With r2SCAN, we obtain for a random substitutional alloy of Zr2Co0.25Ir0.75 (I4/mcm) a site-averaged size of the atomic-sphere spin moment on cobalt of 0.89 Bohr magnetons.
With r2SCAN+U, we obtain for a random substitutional alloy of Ni0.25Zn0.75TiO3 (R-3) a site-averaged size of the atomic-sphere spin moment on nickel of 1.70 Bohr magnetons.